Calculations on an yttrium monovacancy (VY) in cubic yttrium sesquioxide (charge +2, spin 3/2, on the Y site with 6 O at a mean 2.28 Å, about C2 symmetry, nucleus: Y with 6 O at 2.18 to 2.62 Å, 4.75 Å from the atom with the most spin, mean of 2 alike) with PBEsol on HSE06 geometries (remark: the state is in doubt; the ground state is unsure; the isotropic part lacks core polarization) yield an isotropic ⁸⁹Y hyperfine coupling a of 0.51 MHz and an axial ⁸⁹Y hyperfine coupling b (A∥ = a + 2b) of -0.13 MHz.